Computed values

formula & space group & case & theory & result \\
\hline
Mg2ScZn & I4/mmm & (100) surface, 4.5 Å film & r²SCAN & nearest-neighbor distance averaged over all atoms 2.859 Å; separation of the film's two opposite outermost atomic planes 2.964 Å; shortest interatomic distance 2.740 Å \\
AgCu$_{8}$ (10$\bar{1}$1) surface & R$\bar{3}$ & film thickness 7.6 Å & GGA-PBEsol & work function 4.48 eV \\
Zr$_{4}$Ag & I4/mmm & - & r²SCAN & density of states N(E) averaged over approximately E$_{F}$ ± 0.4 eV 0.953 states/eV per atom \\
SrMg4Ge3 & P4/mmm & K substituting for Sr, 1 in 4 & r²SCAN & lattice parameter along the a axis 4.552 Å; lattice parameter c 8.766 Å; average distance from the dopant site to its 16 nearest neighbors 3.532 Å; ΔV$_{atom}$/V$_{atom}$ 0.505 % \\